compound  symmetry  theory  result
RbK2CdF5  Immm  r2SCAN+SOC  hole-band spin splitting 0.00 meV; k-linear spin-splitting coefficient of the valence band 0.00 eV Å; energy separation of the spin-split conduction bands 0.00 meV; conduction-band spin-splitting constant α 0.00 eV Å
Mn3Si3O10  C2/c  r2SCAN+U  bulk modulus 80 GPa
V6Ga2Al  P-1  r²SCAN  reflectance dip wavelength 470 nm; reflectance at the dip 53 %
Cd2HgTe3  Cc, #9  r2SCAN+rVV10  G 13.5 GPa; Young's modulus 36.6 GPa; Poisson's ratio ν 0.36; mass density 6.46 g/cc; bulk modulus of elasticity 42.8 GPa; universal anisotropic index 1.1